DFT results

At the DFT (r2SCAN) level, heavily zinc-doped GaAlAs2 (P-4m2) with 12.5% aluminum-site substitution (1.4×10²¹ cm⁻³) (ordered alloy, periodic array of neutral dopants, at the undoped r2SCAN lattice, no spin-orbit coupling) (remark: not checked against measurements) shows a number of free holes per dopant atom of 1.